DFT results

[r²SCAN+rVV10] wurtzite MgO with 6 Be for Mg in 16 formula units, one quasi-random cell, stress-free (remark: not checked against measurements; the rock-salt cell is probably only metastable; the rock-salt cell is far from its ideal form; the wurtzite cell's phonons weren't tested): energy relative to the rock-salt phase = -70.5 meV per formula unit
[HSE06 on r²SCAN+rVV10 geometries] wurtzite MgO with 2 Be for Mg in 16 formula units, single quasirandom atomic arrangement, relaxed to σ_ij = 0 (remark: not checked against measurements; the wurtzite cell's phonons weren't tested): energy relative to the rock-salt phase = 42.7 meV per formula unit
[DFT (PBEsol)] wurtzite MgO with 3 Be for Mg in 16 formula units, one quasi-random cell, stress-free (remark: not checked against measurements; the wurtzite cell's phonons weren't tested): energy relative to the rock-salt phase = 44.2 meV per formula unit
[DFT (PBEsol)] wurtzite BaO, stress-free (remark: not checked against measurements; the wurtzite cell's phonons weren't tested): energy relative to the rock-salt phase = 55.8 meV per formula unit